a single Mn adatom on bare CoSi2(111), ending in a Si-Co-Si trilayer
functional: rev-vdW-DF2
remark: the same calculation in r2SCAN+rVV10 missed its lab check on metal adatoms
atomic adsorption energy with respect to the isolated atom (negative means binding): -4.362 eV

Al/Hf(0001) (single adatom)
functional: r²SCAN+rVV10
remark: this method missed its lab check on metal adatoms; the slab's magnetism may be an artefact
atomic adsorption energy with respect to the isolated atom (negative means binding): -3.865 eV

a single Ni adatom on Au(100)
functional: RPBE
remark: the same calculation in r2SCAN+rVV10 missed its lab check on metal adatoms
atomic adsorption energy with respect to the isolated atom (negative means binding): -3.020 eV

lone Ag atom adsorbed on Ru(0001) with both in-plane lattice constants expanded by 1.5%
functional: r²SCAN+rVV10
remark: this method missed its lab check on metal adatoms
atomic adsorption energy with respect to the isolated atom (negative means binding): -3.030 eV

one adsorbed Ga atom on the bare (100) surface of TiN
functional: rev-vdW-DF2
remark: the same calculation in r2SCAN+rVV10 missed its lab check on metal adatoms
atomic adsorption energy with respect to the isolated atom (negative means binding): -2.123 eV

Ag_1 on bare monoclinic ZrO2(-111)
functional: rev-vdW-DF2
remark: the same calculation in r2SCAN+rVV10 missed its lab check on metal adatoms
atomic adsorption energy with respect to the isolated atom (negative means binding): -0.661 eV

isolated In adatom on H-terminated 4H-SiC(0001) (one H per topmost Si)
functional: r²SCAN+rVV10
remark: this method missed its lab check on metal adatoms; may depend on the cell and k-mesh
atomic adsorption energy with respect to the isolated atom (negative means binding): -0.355 eV

adsorbed Ag monomer on compressively strained Cu(110) (1.5%, biaxial)
functional: DFT (PBEsol)
remark: the same calculation in r2SCAN+rVV10 missed its lab check on metal adatoms
atomic adsorption energy with respect to the isolated atom (negative means binding): -2.977 eV